Calculated properties

Y4PSb3 in Cmmm | MACE-MPA-0 (machine-learned potential) | B_0: 62 GPa